First-principles data

Ti at the Σ3 (111)[1-10] STGB in bcc Mo, taking the place of molybdenum atoms, 5.82 solute atoms per square nanometre by r2SCAN meta-GGA (remark: the solute's site lies off the boundary plane) → shortest Ti-Mo contact 2.68 Å, q_Bader(Ti solute) 1.19 e, grain boundary expansion relative to the clean boundary, measured along the boundary normal 0.01 Å